corundum-type Mg₄Ta₂O₉
functional: G0W0 with the Bethe-Salpeter equation (from r²SCAN)
calculated optical gap by G0W0 and the Bethe-Salpeter equation: 5.87 eV
energy of the lowest direct exciton by G0W0 and the Bethe-Salpeter equation: 5.87 eV
calculated binding energy of the exciton that the optical gap counts: 1.08 eV

monoclinic PbBrCl₃ (space group P2₁/m, no. 11)
functional: r²SCAN+rVV10
static permittivity: 34.6

tetragonal Be₂AuInTe₄ (space group I-4, no. 82)
functional: HSE
calculated least direct gap: 1.47 eV

orthorhombic Y₃Os₂Ge₃ (space group Cmcm, no. 63)
functional: r²SCAN
density: 8.95 g/cm³
energy above competing phases: 10 meV/atom
cohesive energy: 5.75 eV/atom
states at Fermi level: 0.36 per eV per atom